Calculated properties

crystal	system	functional	remark	momentum-transfer cross section (at 100 eV) [Å²]	momentum-transfer cross section (at 300 eV) [Å²]	momentum-transfer cross section (at 1000 eV) [Å²]	momentum-transfer cross section (at 3000 eV) [Å²]
an isolated pair of neutral B and Tc atoms	lowest electronic state found, classical scattering by the repulsive part of the potential, by centre-of-mass energy	scalar-relativistic r2SCAN	not checked against measurements	2.31	1.33	0.610	0.263